{"compound": "ZrCu₂Zn₂₀", "space_group": "Fd3̄m", "method": "r²SCAN", "shear modulus [GPa]": 47.0, "Young's modulus [GPa]": 123, "Poisson ratio": 0.31, "density [g/cm³]": 7.73, "hydrostatic bulk modulus [GPa]": 105, "universal anisotropy index": 0.32}
{"compound": "Sr2WMoO6", "space_group": "P21/c", "method": "r2SCAN+U", "shear modulus [GPa]": 73.7, "Young's modulus [GPa]": 193, "Poisson ratio": 0.31, "density [g/cm³]": 7.05, "hydrostatic bulk modulus [GPa]": 171, "universal anisotropy index": 0.51}
{"compound": "Ca₂Sc₃Sn₄", "space_group": "P2₁/c", "method": "r²SCAN", "shear modulus [GPa]": 38.6, "Young's modulus [GPa]": 95.3, "Poisson ratio": 0.23, "density [g/cm³]": 4.88, "hydrostatic bulk modulus [GPa]": 59.8, "universal anisotropy index": 0.15}
{"compound": "Y₂CoPdGe₄", "space_group": "Amm2", "method": "r²SCAN", "shear modulus [GPa]": 40.0, "Young's modulus [GPa]": 107, "Poisson ratio": 0.34, "density [g/cm³]": 7.12, "hydrostatic bulk modulus [GPa]": 110, "universal anisotropy index": 0.21}
{"compound": "Sr₂Ag₃AuAl₄", "space_group": "P4̄m2", "method": "r²SCAN", "shear modulus [GPa]": 25.6, "Young's modulus [GPa]": 68.1, "Poisson ratio": 0.33, "density [g/cm³]": 6.11, "hydrostatic bulk modulus [GPa]": 66.1, "universal anisotropy index": 0.76}
{"compound": "HfRhAl", "space_group": "P6̄2m", "method": "r²SCAN", "shear modulus [GPa]": 52.4, "Young's modulus [GPa]": 142, "Poisson ratio": 0.36, "density [g/cm³]": 10.2, "hydrostatic bulk modulus [GPa]": 166, "universal anisotropy index": 2.1}
{"compound": "Sr₂Bi₂O₂Te₃", "space_group": "C2/m", "method": "r2SCAN+rVV10", "shear modulus [GPa]": 19.6, "Young's modulus [GPa]": 50.1, "Poisson ratio": 0.28, "density [g/cm³]": 6.67, "hydrostatic bulk modulus [GPa]": 36.4, "universal anisotropy index": 0.86}
{"compound": "Ca4YAg5", "space_group": "P4/mmm", "method": "r²SCAN", "shear modulus [GPa]": 17.9, "Young's modulus [GPa]": 47.3, "Poisson ratio": 0.32, "density [g/cm³]": 5.28, "hydrostatic bulk modulus [GPa]": 44.3, "universal anisotropy index": 0.09}
{"compound": "AgCd₂GaSe₄", "space_group": "I4̄2m", "measured": "AgCd2GaSe4 (orthorhombic wurtzite superstructure): density = 5.763 g/cm³ (calculated from lattice parameters)", "method": "r2SCAN+rVV10", "shear modulus [GPa]": 15.7, "Young's modulus [GPa]": 43.1, "Poisson ratio": 0.37, "density [g/cm³]": 5.65, "hydrostatic bulk modulus [GPa]": 56.9, "universal anisotropy index": 1.1}
{"compound": "Nb₆PtGa", "space_group": "Pm3̄", "method": "r²SCAN", "shear modulus [GPa]": 81.3, "Young's modulus [GPa]": 214, "Poisson ratio": 0.32, "density [g/cm³]": 9.90, "hydrostatic bulk modulus [GPa]": 195, "universal anisotropy index": 0.33}
{"compound": "Y₄MgAgZn₂", "space_group": "R3̄m", "method": "r²SCAN", "shear modulus [GPa]": 31.2, "Young's modulus [GPa]": 79.7, "Poisson ratio": 0.28, "density [g/cm³]": 5.34, "hydrostatic bulk modulus [GPa]": 60.1, "universal anisotropy index": 0.55}
{"compound": "LiCd₂GaSe₄", "space_group": "I4̄", "method": "r2SCAN+rVV10", "shear modulus [GPa]": 17.2, "Young's modulus [GPa]": 46.0, "Poisson ratio": 0.34, "density [g/cm³]": 5.05, "hydrostatic bulk modulus [GPa]": 47.3, "universal anisotropy index": 0.93}
{"compound": "KAu(NO₃)₄", "space_group": "P2₁/c", "measured": "density = 2.97 g/cm³ (measured directly)", "method": "r²SCAN", "shear modulus [GPa]": 4.7, "Young's modulus [GPa]": 12.4, "Poisson ratio": 0.32, "density [g/cm³]": 3.08, "hydrostatic bulk modulus [GPa]": 11.0, "universal anisotropy index": 1.9}
{"compound": "HfZrTiIn", "space_group": "P4/nmm", "method": "r²SCAN", "shear modulus [GPa]": 55.1, "Young's modulus [GPa]": 139, "Poisson ratio": 0.26, "density [g/cm³]": 8.58, "hydrostatic bulk modulus [GPa]": 95.6, "universal anisotropy index": 1.0}
{"compound": "La₂YRh₄Ge₃", "space_group": "P4̄m2", "method": "r²SCAN", "shear modulus [GPa]": 36.0, "Young's modulus [GPa]": 98.4, "Poisson ratio": 0.37, "density [g/cm³]": 8.35, "hydrostatic bulk modulus [GPa]": 122, "universal anisotropy index": 0.84}
{"compound": "atacamite (copper oxychloride)", "measured": "density = 3.8 g/cm³ (atacamite, specific gravity, rounded)", "method": "r²SCAN", "shear modulus [GPa]": 24.4, "Young's modulus [GPa]": 65.9, "Poisson ratio": 0.35, "density [g/cm³]": 3.77, "hydrostatic bulk modulus [GPa]": 71.8, "universal anisotropy index": 1.3}